crystal & case & functional & remark & E_rel (refs. bulk P63mc WZ and free H2O, 0 K) [meV per cation] & energy of the bulk phase the film was cut from, relative to bulk wurtzite (P63mc) [meV per cation] \\
\hline
free-standing AlN (100) thin film of 6 cation layers (body-centred tetragonal, P42/mnm) & indexed on a 5.3 × 5.3 × 3.1 Å cell, 2×1 cell, with 3 H2O taken up on each face per 33 Å² cell & r²SCAN+rVV10 & not checked against measurements & -246.1 & 71.5 \\